Computed values

At the r2SCAN meta-GGA level, the V_Ru–F complex in TiRu [Pm-3m] (F coordinated by 1 Ru and 4 Ti) shows a shortest fluorine-ruthenium distance of 2.13 Å, a shortest fluorine-titanium distance of 2.19 Å and a distance from F to the nearest ideal Ru lattice site (vacant) of 1.13 Å.